Computed values

Compound, Space group, Method, Total magnetic moment per atom [μB per atom]
LiCoO2, "Pna21, No. 33", r²SCAN, 0.00
CsFeO2, "Cc, No. 9", r2SCAN+U+rVV10, 0.00
As2S, "Pmmn, No. 59", r2SCAN+rVV10, 0.00
CsPd2P2, "I4/mmm, No. 139", r2SCAN+rVV10, 0.00
RbTl2AlF6, "Immm, No. 71", r²SCAN, 0.00
double perovskite LiLa2RuO6, -, PBEsol, 0.00
KFeO2, "Pna21, No. 33", r2SCAN+U, 0.00
Cs3Li2F5, I213, r²SCAN, 0.00
CsRb3Se2, "Pmc21, No. 26", r2SCAN+rVV10, 0.00
CrClF2, P42/mnm, r2SCAN+U, 0.00
UAuSn, "P-6m2, No. 187", r²SCAN, 0.00
SrCaFe2O4, "P4/mmm, No. 123", r2SCAN+U+rVV10, 0.00